Calculated properties

HSE gives Ru$_3$PtNiAl$_5$ (space group #99) (+3% shear strain between [001] and [100]) a near-Fermi-level density of states (DOS, window half-width ≈ 0.2 eV) of 0.221 states/eV per atom, an E$_{strain}$ of 4.095 meV atom⁻¹ and a tangential stress of 3.340 GPa.
mBEEF gives Si$_3$GeSn$_2$ (space group #156) (-2% biaxial strain in the (0001) plane) a calculated energy gap of 0.00 eV.
BLYP gives Ba$_4$SrO$_5$ (space group #87) a direction-averaged hole mass m$_h$ (harmonic mean) of 1.004 m0.
GGA-PBEsol predicts that Cs$_2$PuO$_2$Br$_4$ (space group #12) has a total magnetic moment per atom of 0.22 μ_B/atom.
rVV10 predicts that BiAsTe3 (space group R3m) has a volume of 32.7 Å³ per atom.
r²SCAN gives NbCo$_2$NiSi$_5$ (space group #156) (+1.5% uniaxial strain along [1-100], other dimensions held) a near-Fermi-level density of states (DOS, window half-width ≈ 0.2 eV) of 0.215 states/eV per atom, an E$_{strain}$ of 2.720 meV atom⁻¹ and a uniaxial tensile stress (negative in compression) of 4.518 GPa.
PBEsol+DMFT gives CoPdB$_2$ (space group #14) (+2% uniaxial strain along [010]) a highest long-lived on-site d-electron moment in the paramagnetic (PM) phase of 0.212 μ_B, a maximum short-time (τ = 0) d-shell moment of 1.439 μ_B and a quasiparticle mass enhancement of 1.296.
r²SCAN gives Ba$_2$Ga$_2$O$_5$ (space group #46) (on the lattice of Ba2In2O5) (remark: doubtful) a direction-averaged hole mass m$_h$ (harmonic mean) of 2.332 m0.
WC gives Ag5Au2 (space group C2/m) (+2% biaxial strain in the (100) plane) a near-Fermi-level density of states (DOS, window half-width ≈ 0.2 eV) of 0.267 states/eV per atom.
GGA-PBEsol gives SrAg$_2$S$_2$ (space group #164) a direction-averaged hole mass m$_h$ (harmonic mean) of 0.312 m0, a G$_{Hill}$ of 26.54 GPa, a VRH Young's modulus of 70.21 GPa, an elastic stiffness c11 of 108.5 GPa and an elastic stiffness c12 of 47.57 GPa.
GGA-PBEsol predicts that MnAl$_2$Si (space group #194) has an enthalpy of formation of -0.34 eV/atom.
LAK gives Mg2La3AlO8 (space group Amm2) (remark: doubtful: it includes the strain energy of another functional's geometry) an enthalpy of formation of -3.13 eV/atom.
LDA+U predicts that SrV$_2$O$_5$ (space group #59) has a maximum site-projected spin moment of 0.986 μ_B.
GGA-PBEsol gives V$_3$Cr$_2$ (space group #139) a volume of 12.1 Å³ per atom.
rVV10 gives W$_3$MoS$_6$Se$_2$ (space group #156) a calculated direct gap E$_g$,dir of 0.937 eV.
r²SCAN gives Ti$_3$Ta$_2$N$_4$ (space group #12) (at 4 GPa) a lattice parameter a of 9.908 Å, a lattice constant b of 2.989 Å, a lattice constant c of 7.451 Å, a ρ$_{calc}$ of 9.721 g/cc, a mean nearest-neighbour (NN) spacing of 2.108 Å and a Ta-site bond length averaged over the 4 nearest neighbours of 2.166 Å.